Within PBEsol, Si(111) with 1/3 ML each of H, OH and SH under +2% strain (remark: counted from the hydrogen-terminated face) is found to have a change in surface stress (Δf) of 0.208 N/m.
Cu3Si [Pmmn, #59] was studied in PBEsol, where its atomic volume equals 12 Å3/atom.